Simulation summary

With r²SCAN + spin-orbit coupling, we obtain for holes in Ag2GeTe2Se (Cmc21) (remark: The undoped crystal's own electrons and holes change the coefficient by 10 μV/K or more up to 10¹⁸ per cm³ at 300 K, up to 10¹⁹ at 600 K and up to 10²⁰ at 900 K, and the second set's often at heavier doping and lower temperature too. Those values, of which some even have their sign reversed, hang on the gap, and on giving electrons and holes the same relaxation time. r2SCAN usually makes a gap too narrow. HSE06 gives these bands a gap of 0.53 eV) a largest ratio of power factor to scattering time at 300 K of 9.6 ×10¹⁰ W/(m K² s), a largest ratio of power factor to scattering time at 600 K of 20 ×10¹⁰ W/(m K² s) and a largest ratio of power factor to scattering time at 900 K of 26 ×10¹⁰ W/(m K² s).

Calculations on electrons in ZnBeSe2 (P-4m2) with HSE06 + spin-orbit coupling yield a largest ratio of power factor to scattering time at 300 K of 10 ×10¹⁰ W/(m K² s), a largest ratio of power factor to scattering time at 600 K of 32 ×10¹⁰ W/(m K² s) and a largest ratio of power factor to scattering time at 900 K of 70 ×10¹⁰ W/(m K² s).

With r²SCAN + spin-orbit coupling, we obtain for electrons in Lu2Zr2O7 (C2/m) a largest ratio of power factor to scattering time at 300 K of 2.9 ×10¹⁰ W/(m K² s), a largest ratio of power factor to scattering time at 600 K of 8.0 ×10¹⁰ W/(m K² s) and a largest ratio of power factor to scattering time at 900 K of 14 ×10¹⁰ W/(m K² s).

With r²SCAN + spin-orbit coupling, we obtain for holes in Na2Mg2RuH8 (Pbam) (remark: The holes are so heavy that they may hop rather than move in bands, which the calculation assumes) a largest ratio of power factor to scattering time at 300 K of 6.2 ×10¹⁰ W/(m K² s), a largest ratio of power factor to scattering time at 600 K of 7.3 ×10¹⁰ W/(m K² s) and a largest ratio of power factor to scattering time at 900 K of 7.5 ×10¹⁰ W/(m K² s).